Computed values

| crystal | space group | functional | energy separation ΔE to the next valence band [eV] |
|---|---|---|---|
| Sr2GaNbO6 | C2/m | r²SCAN | 0.00 |